DFT results

Ni adatom on Si-terminated fluorite NiSi2(111), bulk-truncated surface, most stable termination by RPBE (remark: the same calculation in r2SCAN missed its lab check on pure metals' adatoms; which defect holds an off-stoichiometry is unsure; a lower path may exist; this ideal face wouldn't be stable in equilibrium) => effective diffusion barrier, formation energy plus migration barrier, stoichiometric crystal at 300 °C 2.31 eV
wurtzite Zn0.67Mg0.33O with Na on 4.17% of the cation sites and compensating vacancies on 2.08% of the O sites, stress-free, one quasi-random Zn30Mg16Na2O47 cell by r²SCAN+rVV10 => average AIM (Bader) charge of Zn 1.27 e, average AIM (Bader) charge of Mg 1.73 e, average AIM (Bader) charge of Na 0.85 e, average AIM (Bader) charge of O -1.44 e
amorphous indium zinc oxide (In:Zn = 5:1 in atomic ratio) with interstitial oxygen, site that forms a peroxide in charge state 0, with one O bonded to In at 2.26 and 2.33 Å and the other to Zn at 2.06 Å and In at 2.29 and 2.36 Å by HSE (remark: a learned potential made the glass; not checked against measurements, and a related check on crystals missed; a single hole may be bound too weakly; one site in one model) => correlation energy U -0.70 eV
hydroxylated wurtzite ZnO(0001), with 5.6 bridging OH per nm², reaction O-H* + Sn(iPr)(NMe2)3 → O-Sn(iPr)(NMe2)2* + HNMe2 (first ligand exchange), 1.08 nm² cell by HSE06-D3(BJ)//r²SCAN+rVV10 (remark: r2SCAN+rVV10 missed its lab check on barriers; the polar slab has an unscreened field) => activation energy from the adsorbed state 0.18 eV, ETS relative to separated reactants -1.95 eV, barrier for the back reaction of the adsorbed products 0.41 eV, overall reaction barrier, maximum energy rise from any state to a subsequent state, including product desorption 0.60 eV